Simulation summary

amorphous ternary oxide containing indium and zinc in a mole ratio of 5 to 1, In atom (bonded to 5 O; 3.69 Å from the defect) at an O vacancy (charge 0; the missing O was bonded to 3 In and 1 Zn; nearest metals In at 1.8 Å, Zn at 2.4 Å, In at 2.6 Å, In at 2.7 Å and In at 3.0 Å)
functional: LAK on r²SCAN geometries
remark: such values missed their lab check, which had only other elements; a learned potential made the glass; it may ionize in a larger cell
¹¹⁵In quadrupolar coupling constant C_Q: 150 MHz

La,Ce-codoped polar orthorhombic (Pca2_1) HfO2 with La on 6.25% and Ce on 3.12% of the cation sites and compensating vacancies on 1.56% of the O sites, fully relaxed Hf29La2CeO63 supercell, one special quasi-random structure
functional: GGA-PBEsol
remark: not checked against measurements
lattice parameter a: 5.262 angstrom
b-axis lattice parameter: 5.056 angstrom
c lattice parameter: 5.110 angstrom